DFT results

Al3CrO6 in R3; r²SCAN+U; compression modulus: 250 GPa